compound & symmetry & case & method & substitutional energy [eV] \\
\hline
hexagonal Zr6RhBi2 & P-62m & Ag_Bi center, 1 out of 6 & PET-OMat-S (machine-learned potential) & 1.17 \\